[EAM (force field)] tetragonal PdPt₃ (space group I4/mmm, tetragonal), +3% biaxial strain in the (001) plane: E(ε) − E(0) = 15.93 meV atom⁻¹, half-trace of the in-plane stress tensor (compression negative) = 5.077 GPa
[PET-OMat-S (machine-learned potential)] VSb2 (space group I4/mcm), -3% biaxial strain in the (110) plane, other dimensions held: E(ε) − E(0) = 27.08 meV atom⁻¹, half-trace of the in-plane stress tensor (compression negative) = -8.007 GPa
[DFT-r2SCAN] AuLiCuPSe4 (space group I-4), +0.5% uniaxial strain along [001]: E(ε) − E(0) = 0.049 meV atom⁻¹, stress along the uniaxial loading direction (positive for tension) = 0.138 GPa
[DFT-PBEsol] tetragonal Hg₂LiBSe₄ (space group I4̄, tetragonal), -1.5% biaxial strain in the (001) plane: E(ε) − E(0) = 2.171 meV atom⁻¹, half-trace of the in-plane stress tensor (compression negative) = -1.051 GPa
[PET-OMAD-S+D3(BJ) (machine-learned potential)] monoclinic ordered In₀.₅Al₀.₅S₀.₅Te₀.₅ (space group Pm, monoclinic), -0.5% biaxial strain in the (001) plane (remark: doubtful: it relaxed to a cell whose proportions differ from the given one's by over 8%): E(ε) − E(0) = 0.228 meV atom⁻¹, half-trace of the in-plane stress tensor (compression negative) = -0.318 GPa
[rigid-ion Morse (force field)] LiNbO3-type ZnSnO3 (space group R3c), +3% biaxial strain in the (11-20) plane: E(ε) − E(0) = 19.50 meV atom⁻¹, half-trace of the in-plane stress tensor (compression negative) = 9.023 GPa
[PET-OMat-S (machine-learned potential)] B2PSb (space group R3m), +4.5% biaxial strain in the (0001) plane, other dimensions held: E(ε) − E(0) = 52.77 meV atom⁻¹, half-trace of the in-plane stress tensor (compression negative) = 11.43 GPa
[DFT-PBEsol] AgAuAl2O4 (space group P-6m2), +3% uniaxial strain along [0001]: E(ε) − E(0) = 13.11 meV atom⁻¹, stress along the uniaxial loading direction (positive for tension) = 12.64 GPa
[optB88-vdW] rhombohedral H₆O₂ICl (space group R3m, rhombohedral), -1% biaxial strain in the (0001) plane (remark: doubtful: it relaxed to a cell whose proportions differ from the given one's by over 8%): E(ε) − E(0) = 0.224 meV atom⁻¹, half-trace of the in-plane stress tensor (compression negative) = -0.302 GPa
[TPSS] hexagonal CdSe, +2% biaxial strain in the (10-10) plane: E(ε) − E(0) = 4.458 meV atom⁻¹, half-trace of the in-plane stress tensor (compression negative) = 1.256 GPa
[DFT-PBEsol] cubic InIrZrMg (space group F4̄3m, cubic), -3% uniaxial strain along [110]: E(ε) − E(0) = 6.490 meV atom⁻¹, stress along the uniaxial loading direction (positive for tension) = -3.795 GPa
[PET-OMAD-S (machine-learned potential)] monoclinic Ag₂GeS₃ (space group Cc, monoclinic), +1% biaxial strain in the (010) plane: E(ε) − E(0) = 1.113 meV atom⁻¹, half-trace of the in-plane stress tensor (compression negative) = 0.822 GPa
[PET-OMAD-S (machine-learned potential)] rhombohedral AlZn₃Mg₂ (space group R3̄m, rhombohedral), -1.6% biaxial strain in the (0001) plane: E(ε) − E(0) = 3.133 meV atom⁻¹, half-trace of the in-plane stress tensor (compression negative) = -1.948 GPa
[rigid-ion Morse (force field)] K2NiF4-type Ca₂SiO₄ (space group I4/mmm, tetragonal), +2% biaxial strain in the (100) plane, other dimensions held: E(ε) − E(0) = 10.06 meV atom⁻¹, half-trace of the in-plane stress tensor (compression negative) = 6.930 GPa
[r2SCAN+D3(BJ)] monoclinic InGeS₃ (space group C2/m, monoclinic), -3% biaxial strain in the (001) plane: E(ε) − E(0) = 10.32 meV atom⁻¹, half-trace of the in-plane stress tensor (compression negative) = -2.404 GPa
[optB88-vdW] δ-TaNO, -4.5% biaxial strain in the (001) plane, other dimensions held: E(ε) − E(0) = 108.8 meV atom⁻¹, half-trace of the in-plane stress tensor (compression negative) = -31.48 GPa
[SG4] MgCdTe2 (space group P-4m2), +1.2% biaxial strain in the (001) plane: E(ε) − E(0) = 0.973 meV atom⁻¹, half-trace of the in-plane stress tensor (compression negative) = 0.412 GPa
[SOGGA] monoclinic HfSnK₂Se₄ (space group P2/m, monoclinic), +1.12% shear strain between [100] and [010]: E(ε) − E(0) = 0.335 meV atom⁻¹, shear stress = 0.353 GPa
[DFT (LDA)] cubic Ba₄O₃ (space group P4̄3m, cubic), +3.6% biaxial strain in the (111) plane, other dimensions held: E(ε) − E(0) = 17.92 meV atom⁻¹, half-trace of the in-plane stress tensor (compression negative) = 2.690 GPa
[PBEsol+D3(BJ)] monoclinic Cu2SiS3 (space group Cc), +1.8% shear strain between [010] and [100]: E(ε) − E(0) = 0.650 meV atom⁻¹, shear stress = 0.678 GPa
[MACE-MPA-0 (machine-learned potential)] C15 Co₂Nb, +3% biaxial strain in the (001) plane, other dimensions held: E(ε) − E(0) = 32.78 meV atom⁻¹, half-trace of the in-plane stress tensor (compression negative) = 12.78 GPa
[MEAM (force field)] hexagonal Ni₅Pt (space group P6̄m2, hexagonal), +1.5% biaxial strain in the (0001) plane: E(ε) − E(0) = 6.464 meV atom⁻¹, half-trace of the in-plane stress tensor (compression negative) = 5.579 GPa
[PET-MAD-S 1.6+D3(BJ) (machine-learned potential)] Ca2In2S5 (space group P-3m1), +1.6% biaxial strain in the (0001) plane, other dimensions held: E(ε) − E(0) = 4.620 meV atom⁻¹, half-trace of the in-plane stress tensor (compression negative) = 1.797 GPa
[DFT (LDA)] orthorhombic Li₂O (space group Pnma, orthorhombic), +1.6% uniaxial strain along [100], other dimensions held: E(ε) − E(0) = 1.105 meV atom⁻¹, stress along the uniaxial loading direction (positive for tension) = 3.155 GPa
[HISS+SOC] monoclinic In₄NSbPAs (space group Cm, monoclinic), +1.5% uniaxial strain along [010]: E(ε) − E(0) = 1.691 meV atom⁻¹, stress along the uniaxial loading direction (positive for tension) = 1.536 GPa
[BEEF-vdW] rhombohedral SrCO₃ (space group R3m, rhombohedral), +2% uniaxial strain along [1-100]: E(ε) − E(0) = 1.561 meV atom⁻¹, stress along the uniaxial loading direction (positive for tension) = 1.966 GPa
[MACE-MPA-0 (machine-learned potential)] monoclinic ordered Mg₀.₆Zn₀.₄O (space group C2/m, monoclinic), +1.5% biaxial strain in the (010) plane, other dimensions held: E(ε) − E(0) = 5.156 meV atom⁻¹, half-trace of the in-plane stress tensor (compression negative) = 5.397 GPa
[DFT-PBEsol] monoclinic AgY₂NaSe₄ (space group P2/m, monoclinic), -2% uniaxial strain along [010]: E(ε) − E(0) = 2.478 meV atom⁻¹, stress along the uniaxial loading direction (positive for tension) = -1.670 GPa
[PET-OMat-S (machine-learned potential)] tetragonal PtS (space group P4₂/mmc, tetragonal), +2% uniaxial strain along [100], other dimensions held: E(ε) − E(0) = 4.092 meV atom⁻¹, stress along the uniaxial loading direction (positive for tension) = 3.491 GPa
[DFT (LDA)] hexagonal MgBaOPo (space group P6₃mc, hexagonal), +2% biaxial strain in the (0001) plane: E(ε) − E(0) = 6.336 meV atom⁻¹, half-trace of the in-plane stress tensor (compression negative) = 1.831 GPa
[GAM] Hg3ZnSeTe3 (space group Pmm2), +0.8% biaxial strain in the (001) plane: E(ε) − E(0) = 0.370 meV atom⁻¹, half-trace of the in-plane stress tensor (compression negative) = 0.279 GPa
[DFT-PBEsol] monoclinic Nb₂Mg₃O₈ (space group C2/m, monoclinic), -4.5% uniaxial strain along [001]: E(ε) − E(0) = 10.50 meV atom⁻¹, stress along the uniaxial loading direction (positive for tension) = -6.181 GPa